Calculated properties

Calculations on tetragonal InCu₂BS₄ (#82) with r2SCAN yield a bulk modulus B_0 of 92 GPa.